DFT results

YAlO3 (space group R32) by DFT (PBEsol) => formation energy -3.18 eV per atom; vs measured: YAlO3 (perovskite, Pnma): formation enthalpy = -1813.4 kJ/mol, or -3.7589 eV/atom (298 K)
Pt2TaS2Se4 (space group P3m1) by PET-OMat-S (machine-learned potential) (remark: doubtful: it includes the strain energy of another functional's geometry) => formation energy -0.52 eV per atom
NbTiLa2Ge2 (space group P-4m2) by DFT-LDA => formation energy -0.61 eV per atom
AlInGe2 (space group P4/mmm) by PET-OMAD-S (machine-learned potential) (remark: doubtful: it relaxed to a cell whose proportions differ from the given one's by over 8%) => formation energy 0.14 eV per atom
ZrHfSe2Te2 (space group C2/m) by optB86b-vdW (remark: doubtful: it includes the strain energy of another functional's geometry) => formation energy -1.09 eV per atom
Ga2Sr3S6 (space group I4/mmm) by DFT-LDA => formation energy -1.50 eV per atom
PdNi3O4 (space group Fmmm) by DFT-LDA (remark: doubtful: it includes the strain energy of another functional's geometry) => formation energy -0.97 eV per atom
Ag2Tl2Rb3CsTe4 (space group Pm) by PET-OMat-S (machine-learned potential) => formation energy -0.65 eV per atom
Li2MgGeSe3S (space group P1) by HSE06 hybrid DFT => formation energy -1.06 eV per atom
Cu3InSb (space group P-6m2) by DFT (PBEsol) => formation energy 0.13 eV per atom
RuRh3 (space group Cmmm) by HSE06 hybrid DFT => formation energy 0.04 eV per atom
ZnGdAsO (space group R-3m) by SevenNet-0 (machine-learned potential) => formation energy -1.83 eV per atom
SiCN2 (space group Pmn21) by r2SCAN meta-GGA => formation energy -0.07 eV per atom
MgAu2SiS4 (space group Pmn21) by vdW-DF2 => formation energy -0.68 eV per atom
Zr4GeC2As (space group P-6m2) by DFT (PBEsol) => formation energy -0.99 eV per atom
Ir2Sc3Hf (space group Fmm2) by r2SCAN meta-GGA => formation energy -0.81 eV per atom
CuPt2Nb (space group Pmmm) by DFT (PBEsol) => formation energy -0.50 eV per atom
Al4Ga2AsSb5 (space group P3m1) by mBEEF => formation energy -0.30 eV per atom
HfSnS4 (space group Cmmm) by TM => formation energy -0.97 eV per atom
In4AsSb3 (space group I-42m) by DFT-LDA => formation energy -0.13 eV per atom
GaIn5P4Sb2 (space group P3m1) by HSE06 hybrid DFT (remark: doubtful: it includes the strain energy of another functional's geometry) => formation energy -0.23 eV per atom
CuAu2AsS4 (space group I-42m) by rVV10 (remark: doubtful: it includes the strain energy of another functional's geometry) => formation energy -0.04 eV per atom
WIr3O8 (space group Immm) by DFT (PBEsol) => formation energy -1.16 eV per atom
Ag2Sc2SSe3 (space group C2) by SG4 => formation energy -0.92 eV per atom
BiSr4Rb3KAs3 (space group I4mm) by HSE06 hybrid DFT => formation energy -0.85 eV per atom
BiLiSr (space group I41md) by DFT (PBEsol) => formation energy -0.76 eV per atom
SnSrNaK (space group F-43m) by DFT (PBEsol) => formation energy -0.30 eV per atom
AlIn3S6 (space group Cm) by DFT-LDA => formation energy -0.89 eV per atom
Ni3S (space group Cmcm) by HSE06 hybrid DFT (remark: doubtful: it relaxed to a cell whose proportions differ from the given one's by over 8%) => formation energy -0.20 eV per atom
Al5W (space group P6322) by AM05 (remark: doubtful: it includes the strain energy of another functional's geometry) => formation energy -0.15 eV per atom
SrS3 (space group Pc) by r2SCAN+D3(BJ)-ATM (remark: doubtful: it includes the strain energy of another functional's geometry) => formation energy -1.31 eV per atom
CaYSi2 (space group Amm2) by r2SCAN meta-GGA => formation energy -0.72 eV per atom